Simulation summary

PBEsol predicts that 32 nm Si layer doped with 4×10²⁰ cm⁻³ P on a substrate doped with 5×10¹⁷ cm⁻³ In after annealing at 1188 °C for 0.001 s has a sheet resistance of 161 Ω/sq and an active dopant at the surface of 31.9 10¹⁹ cm⁻³.